Computed values

| formula | space group | case | method | calculated smallest direct gap [eV] |
|---|---|---|---|---|
| Hf4PdPt3Ge4 | P-43m | on the lattice of Ti4PdPt3Ge4 | LDA (VWN) | 1.045 |